Task: estimate the mBEEF result for monoclinic AlInSiS in Cc.
Answer: average electron effective mass 0.31 mₑ